DFT results

Within PBE0-D3(BJ)//ωB97X-D3(BJ), the gas-phase dissociative electron attachment e⁻ + nPrCHO → nPr + HCO⁻ (parent molecule: butanal) (remark: not checked against measurements) is found to have a minimum energy thermochemically required for the reaction at 0 K of 3.25 eV.
Within ωB97M-V//ωB97X-D3(BJ), the gas-phase electron-impact dissociative ionization e + InH₂(OH) → InH(OH)⁺ + H + 2e (remark: not checked against measurements) is found to have a minimum energy thermochemically required for the reaction at 0 K of 10.05 eV.
Within r2SCAN-D4//ωB97X-D3(BJ), the gas-phase DEA reaction GeF₄(PH₃) + e⁻ → GeF₃(PH₃) + F⁻ (remark: not checked against measurements) is found to have a minimum energy thermochemically required for the reaction at 0 K of 1.69 eV.
Within PBE0-D3(BJ)//ωB97X-D3(BJ), the gas-phase ion-pair formation e⁻ + SiFClBrI → SiClBrI⁺ + F⁻ + e⁻ (remark: not checked against measurements) is found to have a minimum energy thermochemically required for the reaction at 0 K of 10.49 eV.
Within CCSD(T)//ωB97X-D3(BJ), the gas-phase dissociative ionization e⁻ + SbH2(OiPr) → SbH2⁺ + OiPr + 2 e⁻ (remark: not checked against measurements) is found to have a minimum energy thermochemically required for the reaction at 0 K of 11.45 eV.
Within r2SCAN-D4//ωB97X-D3(BJ), the gas-phase dissociative electron attachment e⁻ + HfCp(OH)3 → HfCp(OH)2⁻ + OH (remark: not checked against measurements) is found to have a minimum energy thermochemically required for the reaction at 0 K of 5.18 eV.
Within r2SCAN-D4//ωB97X-D3(BJ), the gas-phase dissociative electron attachment e⁻ + CH3F → CH3⁻ + F (remark: not checked against measurements) is found to have a minimum energy thermochemically required for the reaction at 0 K of 4.65 eV.
the dipolar dissociation (DD) channel e⁻ + FeF₂(CO) → F⁻ + [FeF(CO)]⁺ + e⁻ (gas phase) was studied in ωB97M-V//ωB97X-D3(BJ) (remark: not checked against measurements), where its minimum energy thermochemically required for the reaction at 0 K equals 9.49 eV.
Within CCSD(T)//ωB97X-D3(BJ), the electron-induced cleavage of a free WCl₃(NH₂) molecule into neutral WCl₃, the NH₂⁺ fragment ion and 2 outgoing electrons (remark: not checked against measurements) is found to have a minimum energy thermochemically required for the reaction at 0 K of 14.67 eV.
the gas-phase dissociative electron attachment e⁻ + CoCp(CO)(PH3) → CoCp(CO)⁻ + PH3 was studied in ωB97M-V//ωB97X-D3(BJ) (remark: not checked against measurements; the double hybrid and the other functionals disagree; spin-contaminated), where its minimum energy thermochemically required for the reaction at 0 K equals -0.12 eV.
the gas-phase dissociative ionization e⁻ + BH(OEt) → B(OEt)⁺ + H + 2 e⁻ was studied in CCSD(T)//ωB97X-D3(BJ) (remark: not checked against measurements), where its minimum energy thermochemically required for the reaction at 0 K equals 11.12 eV.
Within CCSD(T)//ωB97X-D3(BJ), O atom elimination from SeOBr₂ upon gas-phase electron capture to leave the SeBr₂⁻ anion (remark: not checked against measurements) is found to have a minimum energy thermochemically required for the reaction at 0 K of 1.09 eV.
Within B2GP-PLYP-D3(BJ)//ωB97X-D3(BJ), the gas-phase ion-pair formation e⁻ + guan → CH3CHNC(N(CH3)2)NCH(CH3)2⁺ + CH3⁻ + e⁻ (parent molecule: the neutral radical of the N,N'-diisopropyl-2-dimethylamidoguanidinato ligand) (remark: not checked against measurements) is found to have a minimum energy thermochemically required for the reaction at 0 K of 8.06 eV.
Within CCSD(T)//ωB97X-D3(BJ), the gas-phase dissociative ionization e⁻ + VMe3 → VMe2⁺ (rearranged) + CH3 + 2 e⁻ (remark: not checked against measurements) is found to have a minimum energy thermochemically required for the reaction at 0 K of 8.98 eV.
H atom elimination from GeH(OH)₂ upon gas-phase electron capture to leave the Ge(OH)₂⁻ anion was studied in ωB97M-V//ωB97X-D3(BJ) (remark: not checked against measurements), where its minimum energy thermochemically required for the reaction at 0 K equals 0.97 eV.
Within CCSD(T)//ωB97X-D3(BJ), the gas-phase dissociative electron attachment e⁻ + BeI2 → BeI + I⁻ (remark: not checked against measurements) is found to have a minimum energy thermochemically required for the reaction at 0 K of 1.03 eV.
the gas-phase dissociative electron attachment e⁻ + Ga(NHMe) → Ga⁻ + NHMe was studied in ωB97M-V//ωB97X-D3(BJ) (remark: not checked against measurements; an atom's spin-orbit lowering may be too small), where its minimum energy thermochemically required for the reaction at 0 K equals 3.13 eV.
the gas-phase dissociative electron attachment e⁻ + Hf(CH2tBu)Cl3 → Hf(CH2tBu)Cl2 + Cl⁻ was studied in r2SCAN-D4//ωB97X-D3(BJ) (remark: not checked against measurements), where its minimum energy thermochemically required for the reaction at 0 K equals 1.82 eV.
Within r2SCAN-D4//ωB97X-D3(BJ), neutral loss of OH on electron ionization of gaseous La(OH)₂ (products: La(OH)⁺ + OH + 2 e⁻) (remark: not checked against measurements) is found to have a minimum energy thermochemically required for the reaction at 0 K of 10.45 eV.
Within CCSD(T)//ωB97X-D3(BJ), the dipolar dissociation (DD) channel e⁻ + HfClBr₃ → Cl⁻ + [HfBr₃]⁺ + e⁻ (gas phase) (remark: not checked against measurements) is found to have a minimum energy thermochemically required for the reaction at 0 K of 9.27 eV.
Within CCSD(T)//ωB97X-D3(BJ), neutral loss of CF₃ on electron ionization of gaseous (CF₃)₂CHOH (products: CF₃CHOH⁺ + CF₃ + 2 e⁻) (parent molecule: hexafluoroisopropanol) is found to have a minimum energy thermochemically required for the reaction at 0 K of 12.07 eV.
the gas-phase dissociative electron attachment e⁻ + GaOF → GaO⁻ + F was studied in CCSD(T)//ωB97X-D3(BJ) (remark: not checked against measurements), where its minimum energy thermochemically required for the reaction at 0 K equals 2.11 eV.
the gas-phase dissociative electron attachment e⁻ + GaH2(NMe2) → GaH(NMe2) + H⁻ was studied in CCSD(T)//ωB97X-D3(BJ) (remark: not checked against measurements), where its minimum energy thermochemically required for the reaction at 0 K equals 2.79 eV.
Within B2GP-PLYP-D3(BJ)//ωB97X-D3(BJ), the gas-phase dissociative electron attachment e⁻ + Rh(thd)(CO)2 → Rh(CO)2 + thd⁻ (thd: 2,2,6,6-tetramethyl-3,5-heptanedionato) (remark: not checked against measurements) is found to have a minimum energy thermochemically required for the reaction at 0 K of 1.56 eV.